Calculated properties

Formula	Theory	Weak ferromagnetic magnetization μ_0M [mT]
rhombohedral FeBiO3	r2SCAN	7.8